Simulation summary

| crystal | space group | system | functional | result |
|---|---|---|---|---|
| La₃CoBi | R-3m, #166 | Ru replacing Co (Ru(Co)), 1 of 7 replaced | PBEsol | density of states within about 0.4 eV of the Fermi level 0.883 states/eV per atom |
| IrRh₄ | - | (110) surface slab, ~8 Å slab cut parallel to {210} of the cubic parent structure, with Cu occupying the outermost Rh sites | HSE06 | theoretical band gap 0.0 eV |
| CdHgTe₂ | Pnma, #62 | - | PBEsol | volume 40 Å³ per atom |
| HgZnSeTe | R3m, #160 | neutral Zn on the Hg site (Zn(Hg)) (next to 3 Se and 1 Te), 32-atom simulation cell, with respect to the elemental phases | PBEsol | formation energy -0.7 eV |